Computed values

1. diamond cubic Si (Fd-3m), Zn(Si)–Sn(Si) center, M_tot = 0 μ_B at q = 0, M_tot = 1 μ_B at q = -1: r2SCAN meta-GGA (remark: such energies were too low in their lab check) vertical emission energy if radiative (electron capture at charge 0) 0.43 eV, vertical photoionization energy (electron release from charge -1) 0.56 eV, vertical emission energy if radiative (hole capture at charge -1) 0.21 eV, vertical photoionization energy (hole release from charge 0) 0.35 eV